First-principles data

Compound & Space group & Method & Result \\
\hline
tetragonal In8RhCe2 & P4/mmm, tetragonal & DFT-r2SCAN & per-axis rms displacement of Ce atoms from equilibrium at 298 K 0.077 Å; per-axis rms displacement of Rh atoms from equilibrium at 298 K 0.081 Å; per-axis rms displacement of In atoms from equilibrium at 298 K 0.100 Å \\
alpha-selenious anhydride & - & r2SCAN+rVV10 & per-axis rms displacement of Se atoms from equilibrium at 298 K 0.112 Å; per-axis rms displacement of O atoms from equilibrium at 298 K 0.137 Å \\
double perovskite NbAlCa2O6 & - & DFT-r2SCAN & per-axis rms displacement of Ca atoms from equilibrium at 298 K 0.081 Å; per-axis rms displacement of Al atoms from equilibrium at 298 K 0.058 Å; per-axis rms displacement of Nb atoms from equilibrium at 298 K 0.053 Å; per-axis rms displacement of O atoms from equilibrium at 298 K 0.075 Å \\
monoclinic CrGaO3 & C2/c, monoclinic & r2SCAN+U & per-axis rms displacement of Ga atoms from equilibrium at 298 K 0.062 Å; per-axis rms displacement of Cr atoms from equilibrium at 298 K 0.056 Å; per-axis rms displacement of O atoms from equilibrium at 298 K 0.071 Å \\